formula & space group & system & theory & surface energy [J/m²] \\
\hline
Sc$_{4}$Ir$_{2}$Rh & R-3m & (0001) facet, 7.3 Å thick & r2SCAN & 1.2 \\